{"compound": "reactant complex of the gas-phase silylation Co(acac)2 + SiHCl3 → Co(SiCl3)(acac) + Hacac", "system": "quartet; Hacac: acetylacetone (enol), acac: acetylacetonate", "method": "PW6B95-D3(BJ)//ωB97X-D3(BJ)", "remark": "not checked against measurements", "enthalpy at 298 K relative to the separated reactants [kJ/mol]": -27.4}
{"compound": "the reactant complex of the gas-phase protolysis AlH(CH3)2 + (CH3)3CNH2 → Al((CH3)3CNH)(CH3)2 + H2", "system": "singlet", "method": "r2SCAN-D4//ωB97X-D3(BJ)", "remark": "not checked against measurements", "enthalpy at 298 K relative to the separated reactants [kJ/mol]": -119.0}
{"compound": "product complex of the gas-phase ligand exchange Cu(iPr-amd) + SiH2I2 → CuI + SiH2IN(C(CH3)(NCH(CH3)2))(CH(CH3)2)", "system": "singlet; iPr-amd: N,N'-diisopropylacetamidinate", "method": "PW6B95-D3(BJ)//ωB97X-D3(BJ)", "remark": "not checked against measurements", "enthalpy at 298 K relative to the separated reactants [kJ/mol]": -280.9}
{"compound": "the reactant complex of the gas-phase ligand exchange Sb(N(CH3)2)3 + BH3 → SbH(N(CH3)2)2 + BH2N(CH3)2", "system": "singlet", "method": "r2SCAN-D4//ωB97X-D3(BJ)", "remark": "not checked against measurements", "enthalpy at 298 K relative to the separated reactants [kJ/mol]": -161.0}
{"compound": "the reactant complex of the gas-phase ligand exchange TaHCl4 + AlH3 → TaH2Cl3 + AlH2Cl", "system": "singlet", "method": "PBE0-D3(BJ)//ωB97X-D3(BJ)", "remark": "not checked against measurements", "enthalpy at 298 K relative to the separated reactants [kJ/mol]": -124.8}
{"compound": "the reactant complex of the gas-phase ligand exchange Ru(C2H5)Cp(CO)2 + Al(CH3)3 → Ru(C2H5)(CH3)(CO)2 + Al(CH3)2Cp", "system": "singlet", "method": "PBE0-D3(BJ)//ωB97X-D3(BJ)", "remark": "not checked against measurements", "enthalpy at 298 K relative to the separated reactants [kJ/mol]": -31.1}
{"compound": "intermediate of the gas-phase ligand swap ZrF₄ + Al(N(CH₃)₂)3 → Zr(N(CH₃)₂)F₃ + Al(N(CH₃)₂)2F", "system": "singlet, with both the old and the new bonds", "method": "ωB97M-V//ωB97X-D3(BJ)", "remark": "not checked against measurements", "enthalpy at 298 K relative to the separated reactants [kJ/mol]": -209.5}
{"compound": "reactant-side complex (gas-phase protolysis, Hf(CH₃O)₂(NH₂)₂ + NH₃ → Hf(CH₃O)(NH₂)₃ + CH₃OH)", "system": "singlet", "method": "PBE0-D3(BJ)//ωB97X-D3(BJ)", "remark": "not checked against measurements", "enthalpy at 298 K relative to the separated reactants [kJ/mol]": -55.4}
{"compound": "reactant complex of the gas-phase reaction Mo(MeCp)(CO)(NO) + C6H5OH → MoH(OC6H5)(MeCp)(CO)(NO)", "system": "singlet; second reactant: a molecular model of a phenolic hydroxyl; surface modeled: an oxidised carbon mask, or a resist", "method": "r2SCAN-D4//ωB97X-D3(BJ)", "remark": "not checked against measurements", "enthalpy at 298 K relative to the separated reactants [kJ/mol]": -117.2}
{"compound": "reactant-side complex (gas-phase protolysis, NiCl₂ + CH₃CH₂OH → Ni(CH₃CH₂O)Cl + HCl)", "system": "triplet", "method": "PBE0-D3(BJ)//ωB97X-D3(BJ)", "remark": "not checked against measurements", "enthalpy at 298 K relative to the separated reactants [kJ/mol]": -96.9}
{"compound": "reactant complex of the gas-phase abstraction TaH3Cp2 + Cl → TaH2Cp2 + HCl", "system": "doublet", "method": "PW6B95-D3(BJ)//ωB97X-D3(BJ)", "remark": "not checked against measurements; strong spin-orbit coupling is left out", "enthalpy at 298 K relative to the separated reactants [kJ/mol]": -37.8}
{"compound": "reactant complex of Sn(N(CH₃)₂)4 + CH₃ → Sn(CH₃NCH₂)(N(CH₃)₂)3 + CH₄ (gas-phase abstraction)", "system": "doublet", "method": "ωB97M-V//ωB97X-D3(BJ)", "remark": "not checked against measurements", "enthalpy at 298 K relative to the separated reactants [kJ/mol]": -6.5}
{"compound": "product complex of the gas-phase protolysis Hf(N(CH3)2)3Cp + HCOOH → Hf(N(CH3)2)3(HCOO) + CpH", "system": "singlet", "method": "PBE0-D3(BJ)//ωB97X-D3(BJ)", "remark": "not checked against measurements", "enthalpy at 298 K relative to the separated reactants [kJ/mol]": -50.3}
{"compound": "reactant-side complex (gas-phase protolysis, Ta(OH)₃I₂ + H₂O → Ta(OH)₄I + HI)", "system": "singlet", "method": "PW6B95-D3(BJ)//ωB97X-D3(BJ)", "remark": "not checked against measurements", "enthalpy at 298 K relative to the separated reactants [kJ/mol]": -59.5}
{"compound": "exit-channel complex of the protolysis Rh(CH₂CHCH₂)(CO)₂(g) + CH₃CH₂OH(g) → Rh(CH₃CH₂O)(CO)₂(g) + CH₃CHCH₂(g)", "system": "singlet", "method": "PBE0-D3(BJ)//ωB97X-D3(BJ)", "remark": "not checked against measurements", "enthalpy at 298 K relative to the separated reactants [kJ/mol]": 5.7}
{"compound": "reactant complex of the gas-phase reaction Hf(CH3O)3Cp + Si(OH)3(Si(OH)3) → Hf(Si(OH)3)(CH3O)2Cp + Si(OH)3(OCH3)", "system": "singlet; second reactant: a molecular model of an oxygen vacancy, which is an Si-Si bond; surface modeled: silica", "method": "PBE0-D3(BJ)//ωB97X-D3(BJ)", "remark": "not checked against measurements", "enthalpy at 298 K relative to the separated reactants [kJ/mol]": -66.0}
{"compound": "the product complex of the gas-phase ligand exchange In(CH3)F2 + Al(CH3)3 → In(CH3)2F + Al(CH3)2F", "system": "singlet", "method": "PBE0-D3(BJ)//ωB97X-D3(BJ)", "remark": "not checked against measurements", "enthalpy at 298 K relative to the separated reactants [kJ/mol]": -315.3}
{"compound": "the reactant complex of the gas-phase insertion MoH2(EtCp)2 + SiH2 → MoH(EtCp)2(SiH3)", "system": "singlet", "method": "r2SCAN-D4//ωB97X-D3(BJ)", "remark": "not checked against measurements", "enthalpy at 298 K relative to the separated reactants [kJ/mol]": -128.9}
{"compound": "the reactant complex of the gas-phase ligand exchange ScBr3 + SiH2Cl2 → ScHBr2 + SiHBrCl2", "system": "singlet", "method": "r2SCAN-D4//ωB97X-D3(BJ)", "remark": "not checked against measurements", "enthalpy at 298 K relative to the separated reactants [kJ/mol]": -65.8}
{"compound": "product complex of the gas-phase silylation Ta((CH3)3CN)(N(CH3)2)3 + SiH2Cl2 → Ta((CH3)3CN)(N(CH3)2)2(SiHCl2) + HN(CH3)2", "system": "singlet", "method": "r2SCAN-D4//ωB97X-D3(BJ)", "remark": "not checked against measurements", "enthalpy at 298 K relative to the separated reactants [kJ/mol]": -22.7}
{"compound": "entrance-channel complex of the gas-phase NiCl₂ + N₂H₄ → Ni(NH₂)₂Cl₂ oxidative addition", "system": "triplet", "method": "PBE0-D3(BJ)//ωB97X-D3(BJ)", "remark": "not checked against measurements", "enthalpy at 298 K relative to the separated reactants [kJ/mol]": -132.7}
{"compound": "the reactant complex of the gas-phase protolysis AlH(CH3)2 + H2O2 → AlH(CH3)(OOH) + CH4", "system": "singlet", "method": "PW6B95-D3(BJ)//ωB97X-D3(BJ)", "remark": "not checked against measurements", "enthalpy at 298 K relative to the separated reactants [kJ/mol]": -73.2}
{"compound": "reactant complex of the gas-phase ligand exchange Ir(Me-amd)(CO)2 + Zn(C2H5)2 → Ir(C2H5)(CO)2 + Zn(Me-amd)(C2H5)", "system": "singlet; Me-amd: N,N'-dimethylacetamidinate", "method": "r2SCAN-D4//ωB97X-D3(BJ)", "remark": "not checked against measurements", "enthalpy at 298 K relative to the separated reactants [kJ/mol]": -47.1}
{"compound": "the product complex of the gas-phase protolysis MoH(O)2Br + H2 → MoH2(O)2 + HBr", "system": "singlet", "method": "PW6B95-D3(BJ)//ωB97X-D3(BJ)", "remark": "not checked against measurements", "enthalpy at 298 K relative to the separated reactants [kJ/mol]": 112.7}